1. α-cristobalite SiO2(101) with 4.9 F per nm², etch step (*O)SiF3 + HCl(g) → *OH + SiClF3(g) (HCl breaking the last Si-O back bond; once the site has reacted with 2 HF), 1.63 nm² cell: r²SCAN+rVV10 Si-Cl distance at the transition state (a bond that the reaction forms) 2.17 Å, O-H distance at the transition state (a bond that the reaction forms) 1.29 Å, scissile Cl–H bond length in the transition structure 2.58 Å, scissile Si–O bond length in the transition structure 1.77 Å, lower-bound value of the transition structure's imaginary frequency 402 1/cm
2. Si(111):H with one H per top Si, etch step (*Si)3SiH + HCl(g) → (*Si)3SiCl + H2(g) (HCl replacing H), 1.15 nm² surface cell: r²SCAN+rVV10 interatomic Si-Cl distance in the activated complex (bond made by the reaction) 2.68 Å, H-H distance at the transition state (a bond that the reaction forms) 0.88 Å, r(Cl-H) at the TS, bond broken 1.74 Å, r(Si-H) at the TS, bond broken 1.76 Å, lower bound for the TS imaginary mode (magnitude) 720 1/cm